First-principles data

formula & system & functional & remark & result \\
\hline
a shorted capacitor of polar (Pca21) HfO2 (001) between W(110) electrodes & 8 cation planes thick, bcc W strained to fit the film, abrupt single-domain model, polarization counted from cubic fluorite, with 1/2 O added for each outermost cation at its top interface & r²SCAN+rVV10 & not checked against measurements & Δ[(φn,top + φn,bottom)/2] between polarization states (up − down) -0.19 eV; energy difference between polarization states (up minus down) -0.04 J/m²; top-electrode bias that makes the up and down polarization states degenerate, to first order 0.04 V \\
slab of Pca2_1 Hf0.5Zr0.5O2(111) in contact on both sides with the (111) surface of short-circuited platinum electrodes & 6 cation planes thick, ordered alloy, fcc Pt strained to fit the film, abrupt single-domain model, polarization counted from cubic fluorite, with 1 O added for each outermost cation at its top interface & RPBE on r²SCAN+rVV10 geometries & not checked against measurements; an electrode reconstructed & Δ[(φn,top + φn,bottom)/2] between polarization states (up − down) 0.23 eV \\
(001)-oriented polar orthorhombic Hf0.5Zr0.5O2 (space group Pca2_1) between short-circuited tantalum-terminated TaN(111) electrodes & 8 cation planes thick, ordered alloy, rock-salt TaN strained to fit the film, abrupt single-domain model, polarization counted from cubic fluorite, with 1/2 O removed and 1/2 F added for each outermost cation at its top interface & LDA on r²SCAN+rVV10 geometries & not checked against measurements; an electrode reconstructed & Δ[(φn,top + φn,bottom)/2] between polarization states (up − down) -0.25 eV; energy difference between polarization states (up minus down) -0.20 J/m² \\
short-circuited TiN(111)/wz-Al0.67Sc0.33N(0001)/TiN(111) heterostructure with each electrode terminated by its Ti plane & 8 cation planes thick, ordered alloy with zigzag chains of the rarer cation, rock-salt TiN strained to fit the film, abrupt single-domain model, with 1/3 N removed and 1/3 O added for each outermost cation at its top interface & PBEsol on r²SCAN+rVV10 geometries & not checked against measurements; the electrode is strained by up to 5.6%; a band edge may be pinned at the Fermi level & Δ[(φn,top + φn,bottom)/2] between polarization states (up − down) -0.34 eV \\
a shorted capacitor of polar (Pca21) Hf0.5Zr0.5O2 (111) between Ru(0001) electrodes & 6 cation planes thick, ordered alloy, hcp Ru strained to fit the film, abrupt single-domain model, polarization counted from cubic fluorite, with W in place of the metal of the electrode's first plane at its top interface & RPBE on r²SCAN+rVV10 geometries & not checked against measurements & Δ[(φn,top + φn,bottom)/2] between polarization states (up − down) -0.26 eV; energy difference between polarization states (up minus down) 0.10 J/m² \\